First-principles data

We ran PBEsol on Rb2YScSe2S2 in #10 and found that its mean electronic relative permittivity is 5.795 and its long-wavelength refractive index (mean over directions) is 2.407.
We ran LDA on Na2AsPS4 in #1 (remark: doubtful) and found that its mean electronic relative permittivity is 6.635 and its long-wavelength refractive index (mean over directions) is 2.576.
When BeZnSi2SbP3 in #1 is calculated with PBEsol (remark: doubtful), the mean electronic relative permittivity is 12.07 and the long-wavelength refractive index (mean over directions) is 3.474.
We ran PBEsol on Cs2PbCl5Br in I4mm (remark: doubtful) and found that its mean electronic relative permittivity is 3.512 and its long-wavelength refractive index (mean over directions) is 1.874.
When BeMgSe2 in #5 is calculated with r2SCAN, the mean electronic relative permittivity is 4.924 and the long-wavelength refractive index (mean over directions) is 2.219.
When Fr2Li2Hg2TeSe3 in C2 is calculated with r2SCAN+D3(BJ) (remark: doubtful), the mean electronic relative permittivity is 6.050 and the long-wavelength refractive index (mean over directions) is 2.460.
When GeMg4SeTe4 in #139 (pressure: 4 GPa) is calculated with r2SCAN (remark: doubtful), the mean electronic relative permittivity is 12.01 and the long-wavelength refractive index (mean over directions) is 3.465.
We ran PBEsol on AgCuSc2S4 in I-42m and found that its mean electronic relative permittivity is 7.817 and its long-wavelength refractive index (mean over directions) is 2.796.
When Rb2TeBrCl5 in #8 is calculated with r2SCAN+D3(BJ)-ATM, the mean electronic relative permittivity is 3.240 and the long-wavelength refractive index (mean over directions) is 1.800.
When Ba3La4S9 in R3 is calculated with r2SCAN+D3(BJ)-ATM, the mean electronic relative permittivity is 4.830, the long-wavelength refractive index (mean over directions) is 2.198 and the birefringence (extraordinary less ordinary index) is 0.060.
We ran r2SCAN+D3(BJ)-ATM on ScZn3InO6 in #160 and found that its mean electronic relative permittivity is 4.184 and its long-wavelength refractive index (mean over directions) is 2.045.
When RbScO2 in #129 (pressure: 3 GPa) is calculated with LDA, the mean electronic relative permittivity is 3.411, the long-wavelength refractive index (mean over directions) is 1.847 and the birefringence (extraordinary less ordinary index) is 0.061.
When zinc orthosilicate in #121 is calculated with r2SCAN+D3(BJ)-ATM, the mean electronic relative permittivity is 3.033, the long-wavelength refractive index (mean over directions) is 1.742 and the birefringence (extraordinary less ordinary index) is -0.011. When Zn2SiO4 (phase not stated) is measured, the size of the birefringence is 0.009 (at 589 nm, biaxial form). When Zn2SiO4 (willemite) is measured, the refractive index is 1.691 (natural mineral).
When CaBr4 in P-1 is calculated with r2SCAN, the mean electronic relative permittivity is 4.348 and the long-wavelength refractive index (mean over directions) is 2.085.
When copper aluminum selenide in #194 is calculated with LDA (remark: doubtful), the mean electronic relative permittivity is 7.992 and the long-wavelength refractive index (mean over directions) is 2.827. In the lab, CuAlSe2 (I-42d) shows an electronic permittivity of 6.3 (298 K, from refractive index squared). In the lab, CuAlSe2 (chalcopyrite, I-42d) shows a refractive index of 2.6.
We ran r2SCAN on CsNa2Au3Br6 in #12 and found that its mean electronic relative permittivity is 2.813 and its long-wavelength refractive index (mean over directions) is 1.677.